Computed values

According to DFT-r2SCAN, Ag$_3$Cd$_2$BiO$_6$ [C2/m] (remark: doubtful: the average over energy may be far from the value at the Fermi level itself, and can even change the other way) has a density of states N(E) averaged over approximately E$_F$ ± 0.4 eV of 0.195 states/eV per atom.